| Formula | Space group | Theory | Hole eff. mass (b direction) [mₑ] | Hole effective mass along c [mₑ] | Hole effective mass along the a axis [mₑ] |
|---|---|---|---|---|---|
| Rb$_2$ZnO$_2$ | Ibam, no. 72 | DFT (r2SCAN) | 5.5 | 6.3 | 12 |